Simulation summary

When YPt6Ge [P4/mmm] is calculated with r²SCAN, the minimum Pt–Ge interatomic distance is 2.76 Å, the first-neighbor distance r(Pt–Pt) is 2.76 Å and the minimum Y–Pt interatomic distance is 2.85 Å.